First-principles data

wurtzite aluminum nitride [P63mc], Cr at an interstitial site (Cr_i), q = +3, 3 unpaired spins; GGA-PBEsol; on-site force constant of Cr (softest direction) 18.9 eV/Å²; on-site force constant of Cr (intermediate direction) 23.6 eV/Å²; on-site force constant of Cr (stiffest direction) 26.3 eV/Å²
scandium trialuminide [Pm-3m], free-standing (110) nanofilm (thickness 1.3 nm), thickness 9 atomic layers, two Al-terminated surfaces, plus an ordered top-side Cl adlayer, areal density 4.2 at./nm²; r2SCAN meta-GGA; density of states at the Fermi level (per atom of the conductor) 0.387 states/(eV atom)
monoclinic gallium(III) oxide, Li–N defect pair (Li_Ga–N_O), charge +2, spin 1/2, on the Ga site with 4 O at a mean 1.84 Å and the O site with 3 Ga at a mean 1.87 Å, about C1 symmetry, nucleus: Ga with 6 O at 1.91 to 2.17 Å, 3.03 Å from the atom with the most spin; DD-PBE0 on HSE06 geometries; quadrupole coupling eQVzz/h of ⁶⁹Ga -15.9 MHz; net spin on the atom (in its Voronoi cell) 0.008 electrons
rhenium [P63/mmc], shear plane (10-10), shear direction [-12-10], remaining stresses zero; r2SCAN meta-GGA (remark: in r2SCAN the structure is unstable, or nearly so, even before it's strained); distance between the Re-Re neighbours that the load stretches most (at 0% shear strain) 2.756 Å; distance between the Re-Re neighbours that the load stretches most (at 1.4% shear strain) 2.774 Å; distance between the Re-Re neighbours that the load stretches most (at 3.5% shear strain) 2.803 Å; distance between the Re-Re neighbours that the load stretches most (at 7% shear strain) 2.858 Å; distance between the Re-Re neighbours that the load stretches most (at 10.5% shear strain) 2.926 Å; distance between the Re-Re neighbours that the load stretches most (at 12.2% shear strain) 2.959 Å
SiO2/Si3N4, N atom (bonded to 3 Si at 1.67 to 1.75 Å; bonded to the added Si; 6.4 Å into the amorphous Si3N4 from the other interface) at interstitial Si (charge +2; 6.8 Å into the amorphous Si3N4 from the interface) in a stack; PBEsol ΔSCF on HSE06 geometries (remark: atoms' shifts narrowly missed their lab check; one small model of the interface; includes a wider rearrangement of the stack; a bond of the stack has broken); final-state (screening) part of the N 1s shift (relative to the mean line inside the amorphous Si3N4 without the defect) 0.12 eV
Cu substituting for W at the coincidence interface of tetragonal WSi2(110) with Si-terminated 3C-SiC(111), one solute atom per 0.71 nm², matched at 4:9 surface cells, rotated by 0.2°, SiC strained by -1.7% and -2.5%; r2SCAN meta-GGA (remark: not checked against measurements; an idealized interface, with no sites tried inside the SiC); segregation energy from a substitutional site in bulk WSi2 (negative if bound) (most stable site) -1.99 eV
zinc-blende InP [F-43m], interstitial O, charge 0, C1 but nearly Cs symmetry, local vibrational mode: the 2nd highest of 5 found about its light atoms; r2SCAN meta-GGA (remark: the defect has a further local mode, which wasn't calculated); harmonic wavenumber 399 cm-1; harmonic wavenumber (64-site cell, one k-point) 402 cm-1; harmonic wavenumber (¹⁸O in place of ¹⁶O at the defect's O) 389 cm-1
6L MoS2 with layer sequence AbA–BcB–CaC–BcB–AbA–BcB (bottom to top), stacking sequence read from the bottom up, capital letters denote anions; r2SCAN+rVV10 (remark: not checked against measurements); valence band maximum relative to the vacuum above (at Γ) -5.489 eV; share of the valence band maximum on layer 1 from the bottom 3 %; share of the valence band maximum on layer 2 from the bottom 21 %; share of the valence band maximum on layer 3 from the bottom 40 %; share of the valence band maximum on layer 4 from the bottom 27 %; share of the valence band maximum on layer 5 from the bottom 8 %
zinc-blende SiGe [F-43m], B on Si's site next to Sb on Si's site, an ordered alloy, charge 0, atom: Ge with 1 B at 2.12 Å, 2 Si at 2.42 Å and 1 Sb at 2.64 Å, 2.1 Å from the defect; r2SCAN ΔSCF (remark: such values missed their lab check; one k-point can split like atoms by about 0.3 eV); core-level Ge 2p binding-energy shift (relative to the perfect crystal) 0.16 eV; initial-state part of the Ge 2p shift (relative to the perfect crystal) 0.15 eV; final-state (screening) part of the Ge 2p shift (relative to the perfect crystal) 0.01 eV
ruthenium(IV) oxide [P42/mnm], P at an interstitial site (P_i), p(PH3) = p(H2) = 1 bar, assuming no compound formation; PBEsol on rescaled r2SCAN geometries (remark: not checked against measurements; run without spin, though r2SCAN would give the crystal moments); log10 of the solubility in P atoms per host atom (100 °C) -3.6
bilayer of HfSSe (S-Hf-Se from the bottom) on HfSSe (Se-Hf-S from the bottom) sliding from AcB CaB to AcB AbC stacking, stacking sequence read from the bottom up, capital letters denote anions; rev-vdW-DF2 (remark: the same calculation in r2SCAN+rVV10 missed its lab check; sensitive to the choice of valence shells); width of a shear domain wall (Frenkel-Kontorova model) 4.64 nm
bilayer GaSe-type In2SeTe, AbbA BccB stacking, top layer flipped relative to the bottom one so that Te faces Te, top layer Te-In-In-Se from the bottom, stacking sequence read from the bottom up, capital letters denote anions; rev-vdW-DF2 with spin-orbit coupling (remark: not checked against measurements); calculated band gap 0.54 eV
hafnon (hafnium orthosilicate), P–Ti defect pair (P_Si–Ti_Hf), most stable geometry for each charge state; HSE06 hybrid DFT (remark: not checked against measurements); relaxation volume (charge +1, Fermi level at the valence band top) -8.7 Å³; relaxation volume (charge +1, Fermi level at the conduction band bottom) -4.8 Å³; slope of the formation energy with tensile biaxial strain in the (001) plane (charge +1, Fermi level at the valence band top) 175 meV/%; slope of the formation energy with tensile strain under uniaxial stress along [100] (charge +1, Fermi level at the valence band top, minimum over orientations) 80 meV/%; slope of the formation energy with tensile strain under uniaxial stress along [100] (charge +1, Fermi level at the valence band top, maximum over orientations) 86 meV/%
the aqueous conversion of [Zr(C6H5O3)(OH)3(H2O)] (distorted octahedral, singlet, ligand bound by 1 carbonyl O and 1 phenolic O) to [Zr(C6H5O3)(OH)3] (trigonal bipyramidal, singlet, ligand bound by 1 carbonyl O and 1 phenolic O), balanced by liquid water; ligand, in any protonation state: maltolate; r2SCAN-D4/SMD//B3LYP-D4 with no outer waters (remark: not checked against measurements); standard Gibbs energy change at 25 °C 14.2 kJ/mol
HBr/hydroxylated MgO(111) with 13.1 bridging OH nm⁻², coverage 1.09 per nm², reacted: split into Br (unbound) and H (on O), 1 Br-H bond opened; ωB97M-V//r2SCAN+rVV10 (remark: not checked against measurements; other products may be lower); reactive adsorption energy from the gas (negative if exothermic) -1.19 eV
pristine Mo(110) slab, band of the twist of CH2 bonded to two Mo and N (one mode per cell) at the reacting site after the step NMe2* → MeN=CH2* + H* (earlier: NMe2 is adsorbed alone), 1.1 nm² per periodic cell; r2SCAN+rVV10 (remark: such values missed their lab check in r2SCAN+rVV10; the product may have lower forms); harmonic wavenumber 1045 cm-1; harmonic wavenumber with D in place of H 786 cm-1
zinc blende gallium(III) arsenide [F-43m], Zn–vacancy defect pair (Zn_Ga–V_As), total magnetic moment 0 μB for q = +2 and 1 μB for q = +1; HISS (remark: one charge is never the lowest (negative U); such barriers missed their lab check, and real ones can be far lower); Marcus capture barrier (hole capture at charge +1) 0.02 eV
IGZO [P2/m], W–F defect pair (W_In–F_i), Ga and Zn ordered in rows, charge +1, spin 1/2, on the In site with 6 O at a mean 2.19 Å, about Cs symmetry, nucleus: In with 6 O at 2.12 to 2.32 Å, 3.32 Å from the atom with the most spin, mean of 2 alike; r2SCAN on HSE06 geometries (remark: sensitive to the k-mesh; the sign means little, as η is near 1); quadrupole coupling eQVzz/h of ¹¹⁵In 177 MHz
polar Pca2_1 Hf0.5Zr0.5O2(001) slab between the Ti faces of two TiN(111) electrodes shorted together, film: 8 cation layers of ordered alloy, electrodes: rock-salt TiN strained to film, model: abrupt and single-domain, P reference: cubic fluorite, top interface: 1/6 O added per outermost cation, P direction: away from top; spin-polarized r2SCAN+rVV10 on geometries relaxed without spin (remark: the same calculation in HSE06 missed its lab check; the film became distorted at an interface); electron barrier (interface that the polarization points away from) 0.84 eV; electron barrier (interface that the polarization points toward) 0.40 eV
3C-silicon carbide, vanadium atom occupying a Si lattice site, total magnetic moment 1 μB for q = 0 and 2 μB for q = -1; HISS (remark: such values missed their lab check); emission width at 0 K (hole capture at charge -1) 0.45 eV
single Al adatom on hydroxylated monoclinic HfO2(-111), with 2.3 terminal OH and 2.3 bridging OH per nm², adsorption only, no surface reaction; rev-vdW-DF2 (remark: the same calculation in r2SCAN+rVV10 missed its lab check); binding energy against the free atom (positive if bound) 2.14 eV
F⁻-induced Si–N bond scission in the SiCN model cluster SiF3-N(CH3)2 in water, 1 M etchant, 3 more waters treated explicitly, associative channel; DLPNO-CCSD(T)/CBS//B3LYP-D4 plus ωB97M-V/SMD solvation (remark: this method missed its lab check; rough, as its top isn't a saddle; ωB97M-V's Si-N barriers are far below those from measured etch rates); Gibbs energy barrier at 25 °C (largest rise from the reactants or any minimum reached first) 42.0 kJ/mol; log10 of the Eyring rate per bond in s⁻¹ (25 °C, 1 mol/L of etchant) 5.4
H-Ge(110) surface with each top Ge atom singly terminated, etch step (*Ge)(*GeH)2Ge(OH) + H2O(g) → (*GeH)2Ge(OH)2 + *GeH (H2O breaking the Ge-Ge back bond), A_cell = 1.36 nm²; r2SCAN+rVV10; change in the cell's outward dipole (with the products adsorbed, from the surface before the step) 0.07 e Å
Br diffusion in fcc Rh (bulk); GGA-PBEsol (remark: the same calculation in r2SCAN missed its lab check); energy of the substitutional Br above the most stable state of Br there 0.00 eV; energy of the pair of substitutional Br and a vacancy on Rh sites above the most stable state of Br there 1.06 eV